{"formula": "amorphous In-Ga-Zn oxide (In:Ga:Zn = 5:1:6)", "case": "Zn atom (bonded to 4 O at 1.93 to 2.10 Å), defect-free, quenched sample 4", "xc": "r2SCAN with semicore states", "remark": "such values missed their lab check; a learned potential made the glass", "quadrupole coupling C_Q of ⁶⁷Zn [MHz]": 18.7}
{"formula": "non-crystalline In-Zn oxide of metal composition In:Zn = 1:3", "case": "Zn atom (bonded to 4 O; 3.68 Å from the defect) at an O vacancy (charge +2; the missing O was bonded to 3 In and 1 Zn; nearest metals Zn at 1.7 Å, In at 2.6 Å, In at 2.7 Å, In at 2.8 Å and Zn at 3.2 Å)", "xc": "r2SCAN", "remark": "such values missed their lab check; a learned potential made the glass; includes a lasting rearrangement of the glass", "quadrupole coupling C_Q of ⁶⁷Zn [MHz]": 16.6, "field-gradient asymmetry η": 0.69}
{"formula": "glassy InGaZnO4", "case": "Zn atom (bonded to 5 O; 3.02 Å from the defect) at an O vacancy (charge 0; the missing O was bonded to 3 In and 1 Zn; nearest metals Zn at 1.6 Å, In at 2.0 Å, In at 2.3 Å, In at 2.5 Å and Zn at 3.0 Å)", "xc": "HSE06 on r2SCAN geometries", "remark": "such values missed their lab check; a learned potential made the glass", "quadrupole coupling C_Q of ⁶⁷Zn [MHz]": 19.4}
{"formula": "a-In–Ga–Zn–O with cation ratio In:Ga:Zn = 2:1:1", "case": "Zn atom (bonded to 5 O; 2.45 Å from the defect) at interstitial H (charge -1; as a hydroxyl; nearest metals Ga at 2.3 Å, Zn at 2.5 Å, In at 2.7 Å, In at 2.8 Å and Zn at 2.8 Å)", "xc": "LAK on r2SCAN geometries", "remark": "such values missed their lab check; a learned potential made the glass; it may ionize in a larger cell; metals trap two of the electrons, and in HSE06 such forms are almost never as stable as charge +1; includes a lasting rearrangement of the glass", "quadrupole coupling C_Q of ⁶⁷Zn [MHz]": -11.0}
{"formula": "non-crystalline Ga-Zn oxide of metal composition Ga:Zn = 1:5", "case": "Zn atom (bonded to 4 O; 4.00 Å from the defect) (the lower in coupling of 2 such) at an O vacancy holding one H (charge -1; as H on metal; the missing O was bonded to 1 Ga and 3 Zn; nearest metals Zn at 1.4 Å, Zn at 1.9 Å, Zn at 2.0 Å, Ga at 2.3 Å and Zn at 3.3 Å)", "xc": "r2SCAN", "remark": "such values missed their lab check; a learned potential made the glass; it may ionize in a larger cell; metals trap two of the electrons, and in HSE06 such forms are almost never as stable as charge +1", "quadrupole coupling C_Q of ⁶⁷Zn [MHz]": -24.5, "field-gradient asymmetry η": 0.83}
{"formula": "a-In–Ga–Zn–O with cation ratio In:Ga:Zn = 2:1:3", "case": "Zn atom (bonded to 4 O at 1.92 to 2.07 Å) (the highest in coupling of 3 such), melt-quench model no. 2, without defects", "xc": "LAK on r2SCAN geometries", "remark": "such values missed their lab check; a learned potential made the glass", "quadrupole coupling C_Q of ⁶⁷Zn [MHz]": 24.4}
{"formula": "a-In–Ga–Zn–O with cation ratio In:Ga:Zn = 1:3:2", "case": "Zn atom (bonded to 4 O at 1.87 to 2.17 Å), melt-quench model no. 3, without defects", "xc": "r2SCAN", "remark": "such values missed their lab check; a learned potential made the glass", "quadrupole coupling C_Q of ⁶⁷Zn [MHz]": 28.2, "field-gradient asymmetry η": 0.66}
{"formula": "amorphous In-Ga-Zn oxide (In:Ga:Zn = 4:2:3)", "case": "Zn atom (bonded to 4 O at 1.99 to 2.09 Å), defect-free, quenched sample 2", "xc": "r2SCAN", "remark": "such values missed their lab check; a learned potential made the glass", "quadrupole coupling C_Q of ⁶⁷Zn [MHz]": 21.3, "field-gradient asymmetry η": 0.17}
{"formula": "a-In–Ga–Zn–O with cation ratio In:Ga:Zn = 1:3:6", "case": "Zn atom (bonded to 4 O at 1.90 to 2.16 Å), melt-quench model no. 3, without defects", "xc": "r2SCAN", "remark": "such values missed their lab check; a learned potential made the glass", "quadrupole coupling C_Q of ⁶⁷Zn [MHz]": 31.7, "field-gradient asymmetry η": 0.48}
{"formula": "a-In–Ga–Zn–O with cation ratio In:Ga:Zn = 1:1:4", "case": "Zn atom (bonded to 4 O; 3.33 Å from the defect) at interstitial H (charge +1; as a hydroxyl; nearest metals Ga at 2.5 Å, Zn at 2.5 Å, Zn at 2.5 Å, Zn at 2.6 Å and Zn at 2.9 Å)", "xc": "r2SCAN", "remark": "such values missed their lab check; a learned potential made the glass", "quadrupole coupling C_Q of ⁶⁷Zn [MHz]": 31.3, "field-gradient asymmetry η": 0.71}
{"formula": "non-crystalline Ga-Zn oxide of metal composition Ga:Zn = 1:2", "case": "Zn atom (bonded to 4 O; 3.60 Å from the defect) at interstitial H (charge -1; as a hydroxyl; nearest metals Zn at 2.5 Å, Zn at 2.7 Å, Zn at 2.8 Å, Ga at 2.9 Å and Ga at 3.0 Å)", "xc": "r2SCAN", "remark": "such values missed their lab check; a learned potential made the glass; it may ionize in a larger cell; metals trap two of the electrons, and in HSE06 such forms are almost never as stable as charge +1", "quadrupole coupling C_Q of ⁶⁷Zn [MHz]": 23.6, "field-gradient asymmetry η": 0.49}
{"formula": "a-In–Ga–Zn–O with cation ratio In:Ga:Zn = 1:1:2", "case": "Zn atom (bonded to 5 O; 3.52 Å from the defect) at interstitial H (charge -1; as H on metal; nearest metals Zn at 1.7 Å, In at 2.1 Å, Zn at 2.3 Å, Ga at 2.6 Å and In at 3.2 Å)", "xc": "HSE06 on r2SCAN geometries", "remark": "such values missed their lab check; a learned potential made the glass; usually not the lowest form at this charge", "quadrupole coupling C_Q of ⁶⁷Zn [MHz]": 32.4}
{"formula": "a-In–Ga–Zn–O with cation ratio In:Ga:Zn = 3:1:2", "case": "Zn atom (bonded to 4 O at 1.97 to 2.07 Å), melt-quench model no. 4, without defects", "xc": "HSE06 on r2SCAN geometries", "remark": "such values missed their lab check; a learned potential made the glass", "quadrupole coupling C_Q of ⁶⁷Zn [MHz]": 27.8}
{"formula": "amorphous Ga-Zn oxide (Ga:Zn = 1:1)", "case": "Zn atom (bonded to 4 O at 1.92 to 2.16 Å), defect-free, quenched sample 1", "xc": "HSE06 on r2SCAN geometries", "remark": "such values missed their lab check; a learned potential made the glass", "quadrupole coupling C_Q of ⁶⁷Zn [MHz]": 26.4}
{"formula": "non-crystalline In-Zn oxide of metal composition In:Zn = 1:5", "case": "Zn atom (neighbours O at 1.95, 1.97 and 2.15 Å; H at 1.61 Å; nearest metal Zn at 2.68 Å; 1.61 Å from the defect) at interstitial H (charge -1; as H on metal; nearest metals Zn at 1.6 Å, Zn at 1.7 Å, Zn at 2.7 Å, Zn at 2.8 Å and In at 2.8 Å)", "xc": "r2SCAN", "remark": "such values missed their lab check; a learned potential made the glass; usually not the lowest form at this charge", "quadrupole coupling C_Q of ⁶⁷Zn [MHz]": -27.1, "field-gradient asymmetry η": 0.64}
{"formula": "amorphous In-Zn oxide (In:Zn = 1:2)", "case": "Zn atom (bonded to 4 O; 2.94 Å from the defect) at an O vacancy holding one H (charge +1; as H on metal; the missing O was bonded to 2 In and 2 Zn; nearest metals Zn at 1.9 Å, In at 2.1 Å, In at 2.3 Å, Zn at 2.9 Å and Zn at 3.5 Å)", "xc": "r2SCAN", "remark": "such values missed their lab check; a learned potential made the glass; the sign means little, as η is near 1", "quadrupole coupling C_Q of ⁶⁷Zn [MHz]": -27.3, "field-gradient asymmetry η": 0.96}